Computed values

We ran LDA on a neutral Pt vacancy in IrPt2S6 (C2/m) (27-atom cell) and found that its density of states within about 0.4 eV of the Fermi level is 0.424 states/eV per atom. When Pb7Ga2 (P-31m) is calculated with optB86b-vdW, the density of states within about 0.4 eV of the Fermi level is 0.473 states/eV per atom. We ran r2SCAN on a neutral missing Rh atom (V_Rh) in Al5RhZr (P4/mmm) (28-atom cell) and found that its density of states within about 0.4 eV of the Fermi level is 0.310 states/eV per atom. We ran LDA on ordered PtSe1.8Te0.2 (P3m1) and found that its density of states within about 0.4 eV of the Fermi level is 0.305 states/eV per atom.